DFT results

the reaction MoOBr3* → MoOBr2* + Br* on Mo(110) precovered with 8.9 C per nm², 1.12 nm² cell / rev-vdW-DF2 (remark: this method missed its lab check on clean surfaces' barriers; the surface itself rearranges; an adsorbed state may be short-lived; the layer has a lower arrangement that the search missed; may include a further rebuilding of the surface) / activation energy from the adsorbed reactant 0.03 eV
surface reaction CH2CH_ads → CH2C_ads + H_ads on single-crystal Ru(10-11) / r²SCAN+rVV10//rev-vdW-DF2 (remark: the same calculation in rev-vdW-DF2 missed its lab check) / activation energy from the adsorbed reactant 0.16 eV
reaction Rh(acac)3* → Rh(CH3C(O)CHC(CH2)O)(acac)2* + H* on Rh(111) precovered with 10.2 Si per nm², 1.57 nm² cell, acac: acetylacetonate / RPBE//rev-vdW-DF2 (remark: the barrier may be too high, as the path starts above the reactants' lowest state; the surface itself rearranges; the reactant is unbound in this method, so this means little) / activation energy from the adsorbed reactant 1.78 eV